First-principles data

crystal, symmetry, system, method, remark, result
trigonal LiNaTeF6, "P312, trigonal", -, GGA-PBEsol, doubtful: the cell is unstable against strain in DFT, second-order elastic constant C11 57.12 GPa; second-order elastic constant C12 32.60 GPa; second-order elastic constant C13 19.23 GPa; second-order elastic constant C33 44.76 GPa; second-order elastic constant C44 6.58 GPa
orthorhombic Ti3PN, "Cmcm, orthorhombic", -, r²SCAN, -, formation energy from the elements -1.56 eV atom⁻¹
Ge2Mg2S3Te, Cm, -, WC, -, mean atomic volume 21.1 Å³/atom
cubic FeCa3O4, "Pm-3m, cubic", -, HSEsol, "doubtful: the run may have ended in a false, metastable or unconverged electronic or spin state", calculated electronic band gap 0.00 eV
trigonal TlAlMo2O8 (thallium aluminum molybdate), "P-3m1, trigonal", "neutral Tl interstitial (Tl_i), 36 atoms per supercell", GGA-PBEsol, -, net μ_spin per cell 1 μ_B; largest local spin magnetic moment μ_spin 0.089 μ_B
monoclinic AgAuLa6, "C2/m, monoclinic", "Pt substituting for Ag (Pt_Ag), substituted fraction x = 1/4", GGA-PBEsol, -, cell length a 7.473 Å; unit-cell parameter b 7.514 Å; length of lattice vector c 9.123 Å; average distance from the dopant site to its 8 nearest neighbors 3.079 Å; change in average atomic volume -0.737 %
orthorhombic Cu5AuPt6, "Immm, orthorhombic", -, HSE, doubtful: it includes the strain energy of another functional's geometry, formation energy from the elements -0.13 eV atom⁻¹
NiSeO3, Pnma, "(100) surface, 8.8 Å film", GGA-PBEsol, not the ground state; doubtful: the gap is so narrow that the bands may be crossed or inverted, calculated electronic band gap 0.11 eV
tetragonal AuTa8, "I4/mmm, tetragonal", "(001) facet, 5.1-Å-thick slab", r²SCAN, -, WF 3.72 eV
orthorhombic Pb5S4Te, "Immm, orthorhombic", "(100) facet, 8.5-Å-thick slab", GGA-PBEsol, -, VBM depth below vacuum 4.24 eV
monoclinic HfLa2CaO6, "P2_1/c, monoclinic", "Ag substituting for Ca (Ag_Ca), substituted fraction x = 1/4", HSE, -, calculated width of the largest electronic gap close to EF 3.361 eV; calculated HOMO-LUMO gap 1.561 eV; net μ_spin per cell 1 μ_B; largest local spin magnetic moment μ_spin 0.511 μ_B
tetragonal AlRh2Ta, "I4/mmm, tetragonal", "(100) facet, 10.1-Å-thick slab", GGA-PBEsol, -, density of states within about 0.2 eV of the Fermi energy 0.647 states/eV per atom
Ge3SiC, Cm, "(010) surface, 3.7 Å film", GGA-PBEsol, -, calculated electronic band gap 0.61 eV
rhombohedral HfSeHBr, "R3m, rhombohedral", -, HSE06+D3(BJ), -, calculated lowest direct bandgap 3.033 eV; hole effective mass (harmonic mean over directions) 0.659 mₑ
trigonal AlPSiS, "P3m1, trigonal", "two-dimensional structure, 2 monolayers", r2SCAN+D3(BJ), doubtful, VBM depth below vacuum 6.42 eV
MnVSe3, Pm, "neutral Mn vacancy, 30-atom cell", r²SCAN, -, largest local spin magnetic moment μ_spin 3.815 μ_B
orthorhombic MnSe (manganese(II) selenide), "Amm2, orthorhombic", "Sb substituting for Se (Sb_Se) (5-fold site), substituted fraction x = 1/12", PET-OMat-S (machine-learned potential), -, ΔE_sub 1.26 eV
SrRuIr2Ga4, R-3m, "Ba substituting for Sr, 1 in 4", HISS, -, density of states within about 0.4 eV of the Fermi energy 0.266 states/eV per atom
Y2Sc5InN8, P4/mmm, "neutral Sc vacancy (site 1 of 2), 32-atom cell", DD-r2SCANH, "doubtful: the moment doesn't fit the electron count, so bands are partly filled on this k-mesh", calculated width of the largest electronic gap close to EF 0.805 eV; calculated HOMO-LUMO gap 0.000 eV; net μ_spin per cell 1.748 μ_B; largest local spin magnetic moment μ_spin 0.267 μ_B
orthorhombic Pt2RhB, "Pmmn, orthorhombic", "(100) facet, 8.3-Å-thick slab", r²SCAN, "doubtful: the cells may differ in a second way, such as a distortion that only some of them made, so their differences needn't come from the stated change", density of states within about 0.2 eV of the Fermi energy 0.751 states/eV per atom
hexagonal palladium monotelluride, -, "neutral Pd interstitial (Pd_i), 32-atom supercell, Te-rich conditions", SevenNet-l3i5 (machine-learned potential), -, defect formation enthalpy ΔHf 1.09 eV
monoclinic TiBaS4, "C2/c, monoclinic", "(001) facet, 8.3-Å-thick slab", HSE, -, average nearest-neighbour interatomic distance 2.307 Å; height difference between the highest and lowest nuclei in the film 7.390 Å; shortest interatomic distance 2.068 Å
orthorhombic IrTi3O, "Cmcm, orthorhombic", "(110) facet, 5.7-Å-thick slab", HSE, "doubtful: the cells may differ in a second way, such as a distortion that only some of them made, so their differences needn't come from the stated change", WF 2.85 eV
tetragonal IrRhSrGe2, "I-4m2, tetragonal", -, mBEEF, -, density of states within about 0.4 eV of the Fermi energy 0.280 states/eV per atom